* single Sc adatom on a free-standing pristine 1T-PtSe₂ monolayer: RPBE on r2SCAN+rVV10 geometries (remark: not checked against measurements; may not be converged) ΔE‡ for passage through the sheet from the most stable site 1.79 eV